Calculated properties

Within DFT-r2SCAN, Sr3Ru(CN)3 (space group No. 176) is found to have a d_NN(C–N) of 1.23 Å, a d_NN(Ru–C) of 1.90 Å and a d_NN(Sr–N) of 2.55 Å. Within r²SCAN+rVV10, Rb3Ce3USe8 (space group R-3m) is found to have a d_NN(U–Se) of 2.87 Å, a d_NN(Ce–Se) of 2.98 Å and a d_NN(Rb–Se) of 3.45 Å. Within r²SCAN+rVV10, Rb6InS4 (space group No. 186) is found to have a d_NN(In–S) of 2.50 Å and a d_NN(Rb–S) of 3.34 Å. Ba5Bi2P (space group No. 62) was studied in r²SCAN+rVV10, where its d_NN(Ba–P) equals 3.17 Å and its d_NN(Ba–Bi) equals 3.60 Å. La5Ge6 (space group No. 65) was studied in DFT-r2SCAN, where its distance between nearest germanium atoms equals 2.49 Å and its d_NN(La–Ge) equals 3.13 Å.